Calculated properties

| compound | symmetry | case | theory | remark | result |
|---|---|---|---|---|---|
| beta-gallium oxide | - | Be substitutional on Ga adjacent to a Cl substitutional on O, charge +1, spin 1/2, on the Ga site with 4 O at a mean 1.84 Å and the O site with 3 Ga at a mean 1.91 Å, about C1 symmetry, nucleus: Ga with 4 O at 1.81 to 1.89 Å, 3.16 Å from the atom with the most spin | PBEsol on HSE06 geometries | - | quadrupole coupling eQVzz/h of ⁶⁹Ga 23.6 MHz; net spin on the atom (in its Voronoi cell) -0.002 electrons |
| fluorosilicate glass (SiOF) with 7% F (modelled as Si36F8O68) | - | reaction Si-O + HBr → Si-Br + H-O of one molecule with one Si-O bond, at one 1.62 Å bond picked as typical, with the attacked Si bonded to 4 O, and the leaving O to 2 Si at an angle of 150° to the bond | r²SCAN+rVV10 | barely checked against measurements; the glass is a bond-switching model; probably about 0.2 eV too low, to judge by coupled cluster on molecules | transition-state energy (relative to the free gas and the empty glass) 1.57 eV; activation barrier (from the molecule's lowest state beside the bond) 1.72 eV |
| MgO | Fm-3m | B on Mg's site, net spin 0 μB at charge +1 and 1 μB at charge 0 | DD-r²SCAN | from an extrapolated curve; such values missed their lab check | relaxation energy (charge 0, from the geometry of charge +1) 2.07 eV; Huang Rhys factor (charge 0, from the geometry of charge +1) 25 |
| As on Ga's site with added H near the interface of Al2O3 on As-terminated In0.5Ga0.5As(001) | - | 2.3 Å into the In0.5Ga0.5As from interface 1, the upper As-terminated (001) face of In0.5Ga0.5As against Al2O3 | hybrid DFT (HSE06) | one site in one model | net spin moment (charge state +1) 0.00 μB |
| hafnon (hafnium silicate) | - | Ti substitutional on Hf adjacent to a Si-site vacancy, charge -1, spin 1/2, about C2v symmetry, nucleus: Hf with 8 O at 2.10 to 2.26 Å, 4.78 Å from the atom with the most spin, mean of 2 alike | r²SCAN on HSE06 geometries | - | net spin on the atom (in its Voronoi cell) -0.001 electrons |
| amorphous Ga-Zn-O with Ga:Zn = 1:2 | - | Zn atom (bonded to 4 O; 3.38 Å from the defect) at interstitial H (charge -1; as H on metal; nearest metals Ga at 1.6 Å, Zn at 2.9 Å, Zn at 3.1 Å, Ga at 3.2 Å and Zn at 3.4 Å) | DFT (r2SCAN) | such values missed their lab check; a learned potential made the glass; usually not the lowest form at this charge | quadrupole coupling C_Q of ⁶⁷Zn 12.4 MHz; field-gradient asymmetry η 0.33 |
| gas-phase ion-pair formation e⁻ + MoOCl(NEtMe) → MoO(NEtMe)⁺ + Cl⁻ + e⁻ | - | - | CCSD(T)//ωB97X-D3(BJ) | not checked against measurements; some of this molecule's thresholds have a large triples correction; a ground state's spin is unsure | thermochemical threshold energy at 0 K 8.05 eV |
| a-InGaZnO (In:Ga:Zn = 1:3:2) | - | O atom (bonded to 2 Ga and 2 Zn; 3.88 Å from the defect) at interstitial H (charge +1; as a hydroxyl; nearest metals Ga at 2.3 Å, Ga at 2.4 Å, Zn at 2.5 Å, Zn at 2.9 Å and Ga at 3.1 Å) | DFT (r2SCAN) | not checked against measurements; a learned potential made the glass; includes a lasting rearrangement of the glass; without the cell's charged background, about 0.2 eV higher per unit of positive charge; with the core hole its sign may differ | initial-state O 1s binding-energy shift (relative to its element's mean in the defect-free film) 1.05 eV; initial-state O 1s binding-energy shift (relative to the same atom without the defect) 0.07 eV |
| O-doped asymmetric Σ75 (3 -4 0)/(2 -11 10) grain boundary (52.2°) in CsCl-type NiAl | - | most stable arrangement found, 3.25 solute atoms per nm² | RPBE | not checked against measurements; counted from an added atom in the bulk, though it's lower there on a host's site; a lower structure may exist; may depend on the cell's size | segregation energy from an interstitial site in bulk NiAl (negative if bound) (mean per solute atom) -2.46 eV |
| Ni2Al3 | P-3m1 | iodine trapped by the aluminum vacancy, most favorable of the nonequivalent Al sites, I surrounded by 5 Ni and 6 Al atoms | DFT (r2SCAN) | - | Bader charge of I -0.44 e; Bader volume of I 24.5 Å³ |
| H/Si(100)-(2×1) at 1 ML coverage (one H on each dimerized Si) | - | band of the C-C stretch of CH2 bonded to C and Si (mixed with the rock of CH3 bonded to C; wag of CH2 bonded to C and Si; the higher in wavenumber of 2 such; one mode per cell) at the reacting site after the step Si-H* + Si(nPr)Cl3 → Si-Si(nPr)Cl2* + HCl, cell area 1.2 nm² | DFT-PBEsol | not checked against measurements; the product may have lower forms; rough, from few k-points | infrared intensity (per cell, summed over both in-plane directions) 32 km/mol |
| amorphous Ga-Zn-O with Ga:Zn = 1:1 | - | O atom (bonded to 3 Ga and 1 Zn; to 2 Ga and 1 Zn without the defect; 3.28 Å from the defect) at an O vacancy (charge 0; the missing O was bonded to 2 Ga and 1 Zn; nearest metals Ga at 1.5 Å, Ga at 1.7 Å, Ga at 3.5 Å, Ga at 3.6 Å and Zn at 3.6 Å) | DFT (r2SCAN) | such values missed their lab check; a learned potential made the glass; includes a lasting rearrangement of the glass | quadrupole coupling C_Q of ¹⁷O -1.34 MHz; field-gradient asymmetry η 0.51 |
| the reaction Ru(C2H5)Cp(CO)2* → Ru(CH3CH)Cp(CO)2* + H* on Ru(0001) precovered with 10.1 O per nm² | - | 1.59 nm² cell | harmonic transition-state theory on optB88-vdW//rev-vdW-DF2 | the same calculation in rev-vdW-DF2 missed its lab check on clean surfaces' barriers; the barrier may be too high, as the path starts above the reactants' lowest state; any barrier to entering the layer is left out; may be too fast, as any rise to the separated fragments isn't counted | log10 of the reaction probability per collision from the gas (300 °C, if the layer doesn't block it) -8.4 |
| amorphous In-Zn-O with In:Zn = 1:2 | - | O atom (bonded to 2 In and 2 Zn; 2.98 Å from the defect) at an O vacancy (charge 0; the missing O was bonded to 2 In and 2 Zn; nearest metals In at 1.5 Å, Zn at 1.9 Å, Zn at 2.4 Å, In at 2.5 Å and Zn at 2.9 Å) | DFT (r2SCAN) | not checked against measurements; a learned potential made the glass; includes a lasting rearrangement of the glass; with the core hole its sign may differ | initial-state O 1s binding-energy shift (relative to its element's mean in the defect-free film) -0.04 eV; initial-state O 1s binding-energy shift (relative to the same atom without the defect) 0.10 eV |
| TS of the protolysis MoO2I2(g) + H2O2(g) → MoO2(OOH)I(g) + HI(g) | - | singlet reaction channel | ωB97X-D3(BJ) | - | magnitude of the imaginary frequency 808 cm-1; total Hirshfeld charge on the first reactant's atoms -0.05 e |
| rutile germanium dioxide | P42/mnm | As substitutional on Ge adjacent to a Sb substitutional on Ge, lowest-energy structure taken separately for each charge | hybrid DFT (HSE06) | not checked against measurements | relaxation volume (charge 0) 17.2 Å³; slope of the formation energy with tensile biaxial strain in the (001) plane (charge 0) -278 meV/%; slope of the formation energy with tensile strain under uniaxial stress along [100] (charge 0) -76 meV/% |
| Ni substituting for Si at the coincidence interface of tetragonal MoSi2(110) with Ti-terminated TiN(111) | - | one solute atom per 0.71 nm², matched at 4:9 surface cells, rotated by 0.1°, TiN strained by 0.9% and 0.6% | DFT (r2SCAN) | not checked against measurements; an idealized interface, with no sites tried inside the TiN; the conductor would break within itself first | free-surface segregation energy from a substitutional site in bulk MoSi2 (negative if bound) (solute on the TiN fracture surface) -0.14 eV |
| amorphous In-Ga oxide (In:Ga = 1:1) | - | Ga atom (bonded to 5 O; 3.64 Å from the defect) at interstitial H (charge -1; as H on metal; nearest metals Ga at 1.5 Å, Ga at 2.6 Å, Ga at 2.9 Å, In at 2.9 Å and Ga at 3.0 Å) | HSE06 on r²SCAN geometries | such values missed their lab check; a learned potential made the glass; usually not the lowest form at this charge; includes a lasting rearrangement of the glass | quadrupole coupling C_Q of ⁷¹Ga 21.4 MHz |
| gas-phase dissociative ionization e⁻ + P(iPr)3 → P(iPr)2⁺ + iPr + 2 e⁻ | - | - | r²SCAN-D4//ωB97X-D3(BJ) | not checked against measurements | thermochemical threshold energy at 0 K 9.58 eV |
| adsorbate-free Cu(100) | - | band of the C-H stretch of CH3 bonded to N (2 modes per cell) at the reacting site after the step SiMe3(NMe2) → SiMe3* + NMe2*, cell area 1.0 nm² | DFT-PBEsol | the product may have lower forms | mean length of the stretching bonds 1.112 Å |
| a-InGaZnO (In:Ga:Zn = 3:2:1) | - | In atom (bonded to 5 O at 2.03 to 2.26 Å), defect-free quenched configuration #4 | HSE06 on r²SCAN geometries | such values missed their lab check, which had only other elements; a learned potential made the glass | quadrupole coupling C_Q of ¹¹⁵In 218 MHz |
| fully H-covered Ge(111) surface (one terminal H per first-layer Ge) | - | those unreacted Ge-H bonds that were held in place (8 per cell) around the step Ge-H* + HfCl4 → Ge-HfCl3* + HCl, cell area 1.2 nm² | finite-field PBEsol | not checked against measurements; the product may have lower forms; each bond is taken as a local mode | summed infrared intensity of their stretches (after the step, field normal to the surface) 100 km/mol |
| 4H-SiC | P63mc | Nb on Si's site, 4H polytype, charge 0, spin 1/2, on the quasi-cubic site of Si, about C1 symmetry, nucleus: Nb with 4 C at 2.02 to 2.12 Å, part of the defect and with the most spin | hybrid DFT (HSE06) | transition-metal guests' couplings missed their lab check; not fully relaxed; the orbital term is left out, and may be large | axial ⁹³Nb hyperfine coupling b (A∥ = a + 2b) -74.0 MHz |
| OsAl | Pm-3m | Pd diffusing by the vacancy mechanism, replacing osmium, with an osmium-site vacancy as its partner | PBEsol on r²SCAN geometries | not checked against measurements; an upper bound; activation energies built on it missed their lab check | migration barrier (in all three dimensions) 3.13 eV; top of the highest hop in which the guest moves (above the lowest guest-vacancy pair) 2.26 eV |